r2SCAN gives CuNi₂Ba₂ (P3̄m1) a bulk modulus B of 29 GPa.